Calculated properties

Q: What does HSE06@PBE give for Pt₂BaSe₃ in P4₁2₁2, no. 92 (in the BaPt₂S₃ lattice)?
A: The calculated E_g is 1.84 eV.

Q: What does SCAN give for trigonal tellurium?
A: The calculated E_g is 0.16 eV.
Experiment gives Te (P3121) a band gap of 0.34 eV (hexagonal).

Task: estimate the PBE result for a two-dimensional structure of GeBi₂Te₄.
Answer: calculated E_g 0.46 eV

Q: What does PBEsol give for 3C-aluminum nitride?
A: The calculated E_g is 3.18 eV.
As measured, it has a band gap of 5.4 eV (zincblende, 298 K).